Computed values

| Formula | Space group | System | Functional | Remark | Highest Γ-point phonon frequency [1/cm] |
|---|---|---|---|---|---|
| ordered W₀.₅Mo₀.₅STe | P6̄m2, #187 | - | r²SCAN+rVV10 | without LO-TO splitting | 413 |
| CoSbS | P2₁3, #198 | -0.8% isotropic strain within the (001) plane | PBEsol | without LO-TO splitting | 357 |